crystal & symmetry & system & method & remark & result & measured \\
\hline
α-Mg$_2$C$_3$ & - & (100) face, film thickness 15.8 Å & HSE06 hybrid DFT & - & calculated direct band gap 2.252 eV & - \\
tetragonal YIrAl$_4$Si$_2$ & P4/mmm, no. 123 & Pd$_{\mathrm{Ir}}$ center, 1 of 4 replaced & MS-PBEl & - & DOS near E$_F$ (about ±0.4 eV) 0.307 states/eV per atom & - \\
tetragonal W$_4$Ir$_5$Zn & P4/mmm, no. 123 & - & DFT (PBEsol) & - & frequency of the lowest Γ-point optical mode (negative values denote imaginary frequencies) 50.34 1/cm & - \\
orthorhombic Sc$_4$GaN$_5$ & Immm, no. 71 & (010) face, film thickness 4.5 Å & HSE06 hybrid DFT & - & calculated direct band gap 2.095 eV & - \\
rhombohedral Y$_8$Si$_3$Te$_3$Se & R-3m, no. 166 & neutral Se$_{\mathrm{Si}}$ center, calculated in a cell of 30 atoms & r2SCAN meta-GGA & - & average outward movement of the atoms coordinating the defect site 0.065 Å; largest displacement of a host atom 0.074 Å & - \\
CdP2 & Pna21 & - & r2SCAN meta-GGA & - & calculated widest gap in the density of states around E$_F$ 1.623 eV; calculated gap between the highest occupied and lowest unoccupied levels 1.623 eV & CdP2 (phase not stated): band gap = 1.93 eV (approximate) \\
triclinic Y$_2$Se$_3$S & P1, no. 1 & - & HSE06 hybrid DFT & - & bulk modulus B 66 GPa & - \\
tetragonal CoNi$_2$ & I4$_1$/amd, no. 141 & (001) face, film thickness 10.3 Å & BEEF-vdW & - & magnetic moment per atom 1.06 Bohr magnetons per atom & - \\
Na4AgI5 & R-3m & neutral I vacancy (site 1 of 3), 30-atom cell & WC & doubtful: the moment doesn't fit the electron count, so bands are partly filled on this k-mesh & calculated widest gap in the density of states around E$_F$ 1.862 eV; calculated gap between the highest occupied and lowest unoccupied levels 0.000 eV & - \\
tetragonal ZrCoCu$_2$ & I4/mmm, no. 139 & neutral Co$_{\mathrm{Cu}}$ center, calculated in a cell of 36 atoms & DFT-LDA & - & DOS near E$_F$ (about ±0.4 eV) 0.402 states/eV per atom & - \\
Mn6Fe3Co2Ni & Cm & - & MACE-MPA-0 (machine-learned potential) & - & bulk modulus B 183 GPa & - \\
Ga4SiGeTe2 & I-4 & - & vdW-DF-C09 & - & calculated band-gap energy 0.47 eV & - \\